Computed values

Formula & Space group & Theory & Result \\
\hline
Ti2WAl & P4/mmm & PBEsol & lowest zone-center optical phonon frequency (negative if imaginary) 188.6 cm-1; phonon resistivity ρ$_{ph}$ perpendicular to c at room temperature 20.02 micro-ohm cm; c-axis ρ$_{e}$-ph at room temperature 35.65 micro-ohm cm; λ$_{e}$-ph 0.381; mean free path l$_{e}$ of conduction electrons at room temperature 5.666 nm \\
tetragonal thallium gallium sulfide & I4/mcm & PET-OMAD-S (machine-learned potential) & lowest zone-center optical phonon frequency (negative if imaginary) -52.01 cm-1 \\